Simulation summary

compound, symmetry, system, functional, CBM depth below vacuum [eV]
Br4Cl2HfIn2(001) surface, "C2/m, no. 12", film 17.9 angstroms in thickness, HSE06, 3.24
In2N3Sc(010) surface, "Immm, no. 71", film 4.6 angstroms in thickness, HSE06, 3.09
CuScSe2, -, "film with its surfaces parallel to the (110) planes, approximately 11 Å thick, indexed in the unit cell of the ordered structure", r2SCAN-L, 4.09
Li3CuCl4, R3m, "(11-20) surface, 9.5 Å film", PBEsol, 2.61